{"compound": "NbAu3Zn2", "space_group": "P4/mmm", "method": "r2SCAN", "formation energy from the elements [eV per atom]": -0.21}
{"compound": "ErCuSn", "space_group": "P6_3/mmc, no. 194", "method": "r2SCAN", "volume [Å³ per atom]": 21.1}
{"compound": "Ba2MgPd3As4", "space_group": "P-4m2, no. 115", "method": "r2SCAN", "bulk modulus B [GPa]": 77}
{"compound": "Ra3Hf2Se7", "space_group": "I4/mmm, no. 139", "method": "r2SCAN+rVV10", "ΔE_hull [meV per atom]": 4, "crystal binding energy relative to isolated atoms [eV per atom]": 5.06, "ρ_calc [g/cm3]": 7.20, "DFT+SOC formation energy [eV per atom]": -1.952}